Calculated properties

* amorphous SiO₂ with 1.4 free OH groups per square nanometre, reaction Si* + 2 Al(C2H5)3(g) → [2 Al in Si's place, with 2 C2H5 adsorbed]* + Si(C2H5)4(g) at a top Si atom (originally bonded to 4 O), 1.45 nm² cell: r²SCAN+rVV10 (remark: not checked against measurements; a state may be metastable; another Si also takes a fifth neighbour, which the equation doesn't show; one patch of a glass that a learned potential made; the site is in a strained three-membered ring; the surface is metastable, as it has a lower form) reaction energy of the conversion -5.49 eV
* N₂H₄ on hydroxyl-covered wurtzite ZnO(0001), bridging OH density 5.6 nm⁻², coverage 0.92 per nm², intact: r²SCAN+rVV10 (remark: the slab has an unscreened polarization field; a bond of the surface opens) net Bader charge on the adsorbate 0.12 e, vacuum level shift on adsorption 0.25 eV
* the reaction Co(tmeda)Cl2* → Co(CH3N(CH2)CH2CH2N(CH3)CH3)Cl2* + H* on Co/Si-terminated CoSi(100) precovered with 6.4 Cl per nm², 1.56 nm² cell, tmeda: tetramethylethylenediamine: rev-vdW-DF2 (remark: this method missed its lab check on clean surfaces' barriers; the barrier may be too low, as DFT didn't follow the whole path; any barrier to entering the layer is left out) energy of the transition state relative to the gas-phase reactant 0.04 eV
* substitutional Pt on the Si sublattice with added H, close to the interface of SiO₂ on Si(001) (model 3), 3.4 Å into the Si from interface 1: HISS (remark: one site in one model; one charge is only metastable; not checked against measurements) transition level above valence band of Si (-1/-2) 1.61 eV
* amorphous In-Zn mixed oxide with a molar In-to-Zn ratio of 2:1, O atom (bonded to 3 In; 2.12 Å from the defect) at interstitial H (charge +1; as a hydroxyl; nearest metals Zn at 2.4 Å, In at 2.6 Å, In at 2.8 Å, In at 2.8 Å and In at 3.4 Å): DFT-r2SCAN (remark: such values missed their lab check; a learned potential made the glass; includes a lasting rearrangement of the glass) quadrupole coupling C_Q of ¹⁷O 2.74 MHz, field-gradient asymmetry η 0.46
* copper (space group Fm3̄m), interstitial O paired with V substituting for Cu, 108-site supercell: DFT-r2SCAN (remark: not checked against measurements) binding energy (of the most stable configuration found, positive if they attract) 1.037 eV
* an O vacancy with 2 N in place of 2 O beside it near the interface of amorphous HfO2 on amorphous InGaZn4O7, 0.2 Å into the amorphous HfO2 from interface 1: HISS (remark: one site in one model; shallow levels aren't counted; involves a charge at which two N have bonded as N2 or its anion; the defect moves or rebonds away from this site; its depth differs with its charge) stable charge with the Fermi level at the VBM of amorphous InGaZn4O7 6 e
* freestanding (211)-oriented antipolar Pbca Hf₀.₅Zr₀.₅O₂ thin film with a thickness of 5 cation layers, indexed on a 10.0 × 5.2 × 5.1 Å cell, Hf and Zr in alternate planes, with 4 × (O replaced by 2 F) on each face per 90 Å² cell: r²SCAN+rVV10 (remark: not checked against measurements; the k-mesh can miss a band edge) ionisation energy (face with the higher vacuum level) 8.29 eV, ionisation energy (face with the lower vacuum level) 8.22 eV, electron affinity (face with the higher vacuum level) 3.81 eV, electron affinity (face with the lower vacuum level) 3.74 eV, theoretical band gap (counting any surface states) 4.48 eV
* abstraction reaction Nb(CH₃)₃Cl₂ + OH → Nb(CH₂)(CH₃)₂Cl₂ + H₂O in the gas phase: PBE0-D3(BJ)//ωB97X-D3(BJ) (remark: the same calculation in ωB97M-V missed its lab check on transition metals' reaction enthalpies; a species has a lower, rearranged form) reaction enthalpy at 298 K -87.1 kJ/mol
* dipalladium silicide (space group P6̄2m), vacancy-mediated Bi diffusion, on Pd's site, paired with a vacancy of Pd: optB86b-vdW on r²SCAN geometries (remark: not checked against measurements; activation energies built on it missed their lab check) migration barrier (within the (001) plane) 1.29 eV, upper bound on the migration barrier (in all three dimensions) 2.35 eV, top of the highest hop in which the guest moves (above the lowest guest-vacancy pair) 1.17 eV
* Al(iPr-amd)(C₂H₅)₂* → Al(C₂H₅)₂* + iPr-amd* on Al-terminated Ni₂Al₃(101̄1), iPr-amd: N,N'-diisopropylacetamidinate: RPBE//rev-vdW-DF2 (remark: this method puts whole depositions too far uphill) reaction energy (each species adsorbed separately) -1.20 eV
* Si(111) surface with F termination, reaction H(g) + F* → HF(g) (abstraction by a radical) at a surface Si atom, 1.15 nm² cell: HSE06-D3(BJ)//r²SCAN+rVV10 (remark: not checked against measurements) adsorption energy before reaction (negative if bound) -0.01 eV, reaction energy (from the separated reactants to the adsorbed products, before desorption) -0.59 eV, desorption energy of the gaseous product 0.24 eV
* N at the Σ13 (510)[001] symmetric tilt grain boundary in bcc W, one solute atom per 0.77 nm²: DFT-r2SCAN (remark: not checked against measurements) free-surface segregation energy from an interstitial site in bulk W (negative if bound) (solute left where the cleavage finds it) -3.91 eV
* bare monoclinic ZrO2(001), ordered monolayer of the carboxylic acid C11H5F17O2 (R-COOH → RCOO* + H*, R = 1H,1H,2H,2H-perfluorodecyl, H* on a surface anion), 1.86 molecules per nm², 1 per cell: rev-vdW-DF2 (remark: includes a rearrangement of the surface) number of gauche bonds in the tails 0 per cell, mean number of bonds to the surface 2 per molecule, mean bond length from the molecule's O to the surface's Zr 2.22 Å
* dissociation of Al(N(CH₃)₂)2(acac)* into Al(N(CH₃)₂)(acac)* and N(CH₃)₂* on Al/Ru-terminated RuAl(110), acac: acetylacetonate: harmonic transition-state theory on rev-vdW-DF2 (remark: this method missed its lab check on barriers) log10 of the forward rate constant in s⁻¹ (200 °C) 4.3, log10 of the forward rate constant in s⁻¹ (300 °C) 5.9, log10 of the forward rate constant in s⁻¹ (400 °C) 7.0, log10 of the backward rate constant in s⁻¹ (300 °C, per site at unit coverages) 4.8, log10 of the reaction probability per collision from the gas (300 °C) 0.0
* gas-phase ion-pair formation e⁻ + TiH(NHMe)3 → TiH(NHMe)2⁻ + NHMe⁺ (rearranged) + e⁻: CCSD(T)//ωB97X-D3(BJ) (remark: not checked against measurements) thermochemical threshold energy at 0 K 9.69 eV